Simulation summary

Formula & Symmetry & Case & Method & Remark & Result \\
\hline
Ir(111), with a quarter layer of O in fcc hollows (2×2) & - & C atom (bonded to H, 2 C and Mg; one of 5 alike) of intact adsorbed MgCp2, coverage 0.98 per nm² & PBEsol ΔSCF on r2SCAN+rVV10 geometries & not checked against measurements; partly dissociated, with a bond stretched by over 18% & core-level C 1s binding-energy shift (relative to C bonded to H, 2 C and Mg in gaseous MgCp2, after adding the adsorbate-free surface's work function) -0.41 eV \\
Al3YN4 & Cm, #8 & Ru_Y center, ordered phase of the alloy & HSE06 hybrid DFT & - & nearest-neighbour distance d_NN of Ru (neighbour: N), charge 0 2.00 Å; off-centre displacement of the Ru atom at charge 0 0.10 Å; nearest-neighbour distance d_NN of Ru (neighbour: N), charge -1 2.06 Å; off-centre displacement of the Ru atom at charge -1 0.17 Å; nearest-neighbour distance d_NN of Ru (neighbour: N), charge -2 2.07 Å; off-centre displacement of the Ru atom at charge -2 0.34 Å \\